Simulation summary

- the gas-phase protolysis Ti(CH3O)2I2 + CH3OH → Ti(CH3O)3I + HI: transition-state theory with Eckart tunneling on ωB97M-V//ωB97X-D3(BJ) (remark: this method missed its lab check on rates) decadic logarithm of the reaction rate constant in cm³ per molecule per second at 100 °C in the high-pressure limit -14.4, decadic logarithm of the reaction rate constant in cm³ per molecule per second at 200 °C in the high-pressure limit -14.5, decadic logarithm of the reaction rate constant in cm³ per molecule per second at 300 °C in the high-pressure limit -14.5, decadic logarithm of the reaction rate constant in cm³ per molecule per second at 400 °C in the high-pressure limit -14.5
- the gas-phase reaction CoCp(CO)2 + SiH(OSiH3)3 → CoH(CO)2 + Si(OSiH3)3(cyclo[CHCHCHCHCH]), second reactant: a molecular model of a hydride; surface modeled: silica: transition-state theory with Eckart tunneling on PW6B95-D3(BJ)//ωB97X-D3(BJ) (remark: not checked against measurements; needs a change of spin, so may be far slower; another path, which needs no crossing of spins, may set the rate) log10 k$_{HPL}$ (triplet pathway, T = 100 °C, k in cm³/molecule/s) -34.6, log10 k$_{HPL}$ (triplet pathway, T = 200 °C, k in cm³/molecule/s) -30.6, log10 k$_{HPL}$ (triplet pathway, T = 300 °C, k in cm³/molecule/s) -27.9, log10 k$_{HPL}$ (triplet pathway, T = 400 °C, k in cm³/molecule/s) -25.9
- homogeneous gas-phase protolytic reaction between PtF$_{6}$ and CH$_{3}$CH$_{2}$OH producing Pt(CH$_{3}$CH$_{2}$O)F$_{5}$ and HF: transition-state theory with Eckart tunneling on ωB97M-V//ωB97X-D3(BJ) (remark: this method missed its lab check on rates; in ωB97M-V at 300 °C it's limited by collisions, so only an upper bound; overstated, as the saddle lies below the reactants; strong spin-orbit coupling is left out) decadic logarithm of the reaction rate constant in cm³ per molecule per second at 100 °C in the high-pressure limit -9.5, decadic logarithm of the reaction rate constant in cm³ per molecule per second at 200 °C in the high-pressure limit -9.4, decadic logarithm of the reaction rate constant in cm³ per molecule per second at 300 °C in the high-pressure limit -9.4, decadic logarithm of the reaction rate constant in cm³ per molecule per second at 400 °C in the high-pressure limit -9.3
- gas-phase abstraction Ru(cymene)(tmm) + F → Ru(cyclo[C(CH(CH3)2)CHCHC(CH2)CHCH])(tmm) + HF, cymene: p-cymene, tmm: trimethylenemethane: transition-state theory with Eckart tunneling on PW6B95-D3(BJ)//ωB97X-D3(BJ) (remark: not checked against measurements; in ωB97M-V at 300 °C it's limited by collisions, so only an upper bound; overstated, as the saddle lies below the reactants) decadic logarithm of the reaction rate constant in cm³ per molecule per second at 100 °C in the high-pressure limit -9.3, decadic logarithm of the reaction rate constant in cm³ per molecule per second at 200 °C in the high-pressure limit -9.2, decadic logarithm of the reaction rate constant in cm³ per molecule per second at 300 °C in the high-pressure limit -9.2, decadic logarithm of the reaction rate constant in cm³ per molecule per second at 400 °C in the high-pressure limit -9.2
- homogeneous gas-phase protolytic reaction between MoCl$_{2}$I$_{3}$ and HI producing MoClI$_{4}$ and HCl: transition-state theory with Eckart tunneling on r²SCAN-D4//ωB97X-D3(BJ) (remark: the same calculation in ωB97M-V missed its lab check on rates) decadic logarithm of the reaction rate constant in cm³ per molecule per second at 100 °C in the high-pressure limit -17.4, decadic logarithm of the reaction rate constant in cm³ per molecule per second at 200 °C in the high-pressure limit -16.7, decadic logarithm of the reaction rate constant in cm³ per molecule per second at 300 °C in the high-pressure limit -16.3, decadic logarithm of the reaction rate constant in cm³ per molecule per second at 400 °C in the high-pressure limit -15.9
- homogeneous gas-phase protolytic reaction between MoO$_{2}$BrI and HI producing MoO$_{2}$I$_{2}$ and HBr: transition-state theory with Eckart tunneling on ωB97M-V//ωB97X-D3(BJ) (remark: this method missed its lab check on rates) decadic logarithm of the reaction rate constant in cm³ per molecule per second at 100 °C in the high-pressure limit -22.7, decadic logarithm of the reaction rate constant in cm³ per molecule per second at 200 °C in the high-pressure limit -20.8, decadic logarithm of the reaction rate constant in cm³ per molecule per second at 300 °C in the high-pressure limit -19.5, decadic logarithm of the reaction rate constant in cm³ per molecule per second at 400 °C in the high-pressure limit -18.6
- gas-phase abstraction reaction of Br atoms with Ga(C$_{2}$H$_{5}$)$_{3}$ to give Ga(C$_{2}$H$_{4}$)(C$_{2}$H$_{5}$)$_{2}$ and HBr: transition-state theory with Eckart tunneling on r²SCAN-D4//ωB97X-D3(BJ) (remark: the pair may be trapped as a complex) decadic logarithm of the reaction rate constant in cm³ per molecule per second at 100 °C in the high-pressure limit -9.7, decadic logarithm of the reaction rate constant in cm³ per molecule per second at 200 °C in the high-pressure limit -9.9, decadic logarithm of the reaction rate constant in cm³ per molecule per second at 300 °C in the high-pressure limit -10.1, decadic logarithm of the reaction rate constant in cm³ per molecule per second at 400 °C in the high-pressure limit -10.3
- homogeneous gas-phase protolytic reaction between Ta(NH$_{2}$)$_{3}$Cl$_{2}$ and NH$_{3}$ producing Ta(NH$_{2}$)$_{4}$Cl and HCl: transition-state theory with Eckart tunneling on r²SCAN-D4//ωB97X-D3(BJ) (remark: the same calculation in ωB97M-V missed its lab check on rates) decadic logarithm of the reaction rate constant in cm³ per molecule per second at 100 °C in the high-pressure limit -19.6, decadic logarithm of the reaction rate constant in cm³ per molecule per second at 200 °C in the high-pressure limit -17.7, decadic logarithm of the reaction rate constant in cm³ per molecule per second at 300 °C in the high-pressure limit -16.7, decadic logarithm of the reaction rate constant in cm³ per molecule per second at 400 °C in the high-pressure limit -16.2
- homogeneous gas-phase protolytic reaction between ZrCl$_{3}$I and HI producing ZrCl$_{2}$I$_{2}$ and HCl: transition-state theory with Eckart tunneling on CCSD(T)//ωB97X-D3(BJ) (remark: the same calculation in ωB97M-V missed its lab check on rates; its basis overbinds saddles with such heavy atoms, so the barrier is probably too low) decadic logarithm of the reaction rate constant in cm³ per molecule per second at 100 °C in the high-pressure limit -18.1, decadic logarithm of the reaction rate constant in cm³ per molecule per second at 200 °C in the high-pressure limit -17.0, decadic logarithm of the reaction rate constant in cm³ per molecule per second at 300 °C in the high-pressure limit -16.2, decadic logarithm of the reaction rate constant in cm³ per molecule per second at 400 °C in the high-pressure limit -15.7
- gas-phase ligand exchange Pt(CH3)2(cod) + SiH3N(CH3)2 → Pt(N(CH3)2)(CH3)(cod) + SiH3CH3, cod: 1,5-cyclooctadiene: transition-state theory with Eckart tunneling on PW6B95-D3(BJ)//ωB97X-D3(BJ) (remark: not checked against measurements) decadic logarithm of the reaction rate constant in cm³ per molecule per second at 100 °C in the high-pressure limit -38.8, decadic logarithm of the reaction rate constant in cm³ per molecule per second at 200 °C in the high-pressure limit -34.3, decadic logarithm of the reaction rate constant in cm³ per molecule per second at 300 °C in the high-pressure limit -31.4, decadic logarithm of the reaction rate constant in cm³ per molecule per second at 400 °C in the high-pressure limit -29.3
- the gas-phase protolysis SiH(N(CH3)2)(OCH3)2 + CH3OH → Si(N(CH3)2)(OCH3)3 + H2: transition-state theory with Eckart tunneling on r²SCAN-D4//ωB97X-D3(BJ) (remark: the same calculation in ωB97M-V missed its lab check on rates) decadic logarithm of the reaction rate constant in cm³ per molecule per second at 100 °C in the high-pressure limit -28.2, decadic logarithm of the reaction rate constant in cm³ per molecule per second at 200 °C in the high-pressure limit -25.6, decadic logarithm of the reaction rate constant in cm³ per molecule per second at 300 °C in the high-pressure limit -23.8, decadic logarithm of the reaction rate constant in cm³ per molecule per second at 400 °C in the high-pressure limit -22.5
- the gas-phase ligand exchange Ti(CH3)Cl3 + SiH2Cl2 → TiHCl3 + SiHCl2CH3: transition-state theory with Eckart tunneling on PBE0-D3(BJ)//ωB97X-D3(BJ) (remark: not checked against measurements) decadic logarithm of the reaction rate constant in cm³ per molecule per second at 100 °C in the high-pressure limit -29.0, decadic logarithm of the reaction rate constant in cm³ per molecule per second at 200 °C in the high-pressure limit -26.2, decadic logarithm of the reaction rate constant in cm³ per molecule per second at 300 °C in the high-pressure limit -24.4, decadic logarithm of the reaction rate constant in cm³ per molecule per second at 400 °C in the high-pressure limit -23.1
- gas-phase ligand exchange Hf(N(CH3)2)3Cp + AlH3 → HfH(N(CH3)2)3 + AlH2Cp: transition-state theory with Eckart tunneling on r²SCAN-D4//ωB97X-D3(BJ) (remark: not checked against measurements; in ωB97M-V at 300 °C it's limited by the products' separation, so only an upper bound; overstated, as the saddle lies below the reactants; the pair may be trapped as a complex) decadic logarithm of the reaction rate constant in cm³ per molecule per second at 100 °C in the high-pressure limit -18.4, decadic logarithm of the reaction rate constant in cm³ per molecule per second at 200 °C in the high-pressure limit -16.0, decadic logarithm of the reaction rate constant in cm³ per molecule per second at 300 °C in the high-pressure limit -14.5, decadic logarithm of the reaction rate constant in cm³ per molecule per second at 400 °C in the high-pressure limit -13.5
- gas-phase reaction HfCp2Cl2 + Si(OSiH3)3 → HfCp2Cl + SiCl(OSiH3)3, second reactant: a molecular model of an E′ centre, which is a threefold Si with an unpaired electron; surface modeled: silica: transition-state theory with Eckart tunneling on PW6B95-D3(BJ)//ωB97X-D3(BJ) (remark: not checked against measurements; strong spin-orbit coupling is left out) decadic logarithm of the reaction rate constant in cm³ per molecule per second at 100 °C in the high-pressure limit -17.3, decadic logarithm of the reaction rate constant in cm³ per molecule per second at 200 °C in the high-pressure limit -17.2, decadic logarithm of the reaction rate constant in cm³ per molecule per second at 300 °C in the high-pressure limit -17.2, decadic logarithm of the reaction rate constant in cm³ per molecule per second at 400 °C in the high-pressure limit -17.1
- oxo-transfer reaction Pt(CH$_{3}$)$_{2}$(CO) + N$_{2}$O → PtO(CH$_{3}$)$_{2}$(CO) + N$_{2}$ in the gas phase: transition-state theory with Eckart tunneling on CCSD(T)//ωB97X-D3(BJ) (remark: the same calculation in ωB97M-V missed its lab check on rates; a lower saddle may exist; a far lower saddle may exist; its basis overbinds saddles with such heavy atoms, so the barrier is probably too low) decadic logarithm of the reaction rate constant in cm³ per molecule per second at 100 °C in the high-pressure limit -29.7, decadic logarithm of the reaction rate constant in cm³ per molecule per second at 200 °C in the high-pressure limit -26.1, decadic logarithm of the reaction rate constant in cm³ per molecule per second at 300 °C in the high-pressure limit -23.8, decadic logarithm of the reaction rate constant in cm³ per molecule per second at 400 °C in the high-pressure limit -22.1
- the gas-phase protolysis BI2CH3 + HI → BI3 + CH4: transition-state theory with Eckart tunneling on PBE0-D3(BJ)//ωB97X-D3(BJ) (remark: the same calculation in ωB97M-V missed its lab check on rates) decadic logarithm of the reaction rate constant in cm³ per molecule per second at 100 °C in the high-pressure limit -27.7, decadic logarithm of the reaction rate constant in cm³ per molecule per second at 200 °C in the high-pressure limit -24.9, decadic logarithm of the reaction rate constant in cm³ per molecule per second at 300 °C in the high-pressure limit -23.0, decadic logarithm of the reaction rate constant in cm³ per molecule per second at 400 °C in the high-pressure limit -21.6